PET-OMAD-S (machine-learned potential) run on Mo2ScTa (P2/m, #10), under biaxial strain of +2% in the (001) plane finished: E_strain = 9.380 meV/atom, ⟨σ∥⟩ (tension positive) = 4.324 GPa
HSE06@PBE run on ordered Cd0.5Zn0.5WO4 (P2, #3), biaxially strained by +3% in the (010) plane, cell otherwise fixed finished: theoretical minimum direct band gap = 4.764 eV